First-principles data

crystal, symmetry, case, functional, remark, isotropic ⁶⁹Ga hyperfine coupling a [MHz], axial ⁶⁹Ga hyperfine coupling b (A∥ = a + 2b) [MHz]
Ga1 In1 O4 Zn1, P2/m, "Fᵢ–Li_Zn center, Ga and Zn ordered in rows, charge -1, spin 1/2, about C1 symmetry, nucleus: Ga with 4 O at 1.82 to 1.87 Å, 1.82 Å from the atom with the most spin", r²SCAN on HSE06 geometries, the isotropic part lacks core polarization; in a test radical the isotropic part was over 25% off the all-electron value, -84.7, 1.27
Ga1 N1, -, "P_N–Be_Ga center, charge 0, spin 1/2, about Cs symmetry, nucleus: Ga with 4 N at 1.94 to 1.95 Å, 4.77 Å from the atom with the most spin, mean of 2 alike", HSE06 hybrid DFT, the isotropic part lacks core polarization, 15.1, 5.11
Ga1 P1, -, "Ga_P center, charge -1, spin 1/2, about Cs symmetry, nucleus: Ga with 1 Ga at 2.36 Å and 3 P at 2.36 to 2.40 Å, 2.36 Å from the atom with the most spin, mean of 2 alike", DD-PBE0 on HSE06 geometries, the isotropic part lacks core polarization, 66.6, 10.2
zinc-blende GaAs, F-43m, "Ga on As's site next to Ga on As's site, charge 0, spin 1, about Cs symmetry, nucleus: Ga with 4 As at 2.45 to 2.47 Å, 6.13 Å from the atom with the most spin", HSE06 hybrid DFT, the ground state is unsure; the isotropic part lacks core polarization, 26.3, 6.45
diamond-cubic Ge, Fd-3m, "Ga on Ge's site next to N on Ge's site, at the measured lattice, charge -1, spin 1/2, about C3v symmetry, nucleus: Ga with 1 N at 2.14 Å and 3 Ge at 2.48 Å, part of the defect, 3.4 Å from the atom with the most spin", r²SCAN on HSE06 geometries, "the cell is far too small for this state; sensitive to the k-mesh; rough, as it's sensitive to the k-mesh; the isotropic part lacks core polarization; in a test radical the isotropic part was over 25% off the all-electron value", -14.9, 5.43
monoclinic Ga₂O₃, -, "V_Ga–Hf_Ga center, charge -1, spin 1/2, on the Ga site with 4 O at a mean 1.84 Å and the Ga site with 4 O at a mean 1.84 Å, about Cs symmetry, nucleus: Ga with 4 O at 1.83 to 1.86 Å, 3.27 Å from the atom with the most spin, mean of 2 alike", HSE06 hybrid DFT, this charge is never the stable one; the isotropic part lacks core polarization, -3.51, 0.40
Al1 N1, -, "V_Al–Ga_Al center, charge -1, spin 1, about C1 symmetry, nucleus: Ga with 4 N at 1.91 to 1.95 Å, part of the defect, 3.78 Å from the atom with the most spin", DD-PBE0 on HSE06 geometries, the isotropic part lacks core polarization, -44.8, 1.69
Mg1 O1, -, "N_O–Ga_Mg center, charge -1, spin 1/2, about C4v symmetry, nucleus: Ga with 1 N at 1.90 Å and 4 O at 2.22 Å, part of the defect and with the most spin", r²SCAN on HSE06 geometries, this charge is never the stable one; the isotropic part lacks core polarization; in a test radical the isotropic part was over 25% off the all-electron value, 6114, 50.1
rutile GeO₂, P4₂/mnm, "Si_Ge–Ga_Ge center, charge +1, spin 1, about Cs symmetry, nucleus: Ga with 6 O at 1.87 to 2.10 Å, part of the defect, 2.1 Å from the atom with the most spin", HSE06 hybrid DFT, the isotropic part lacks core polarization, -29.8, -0.80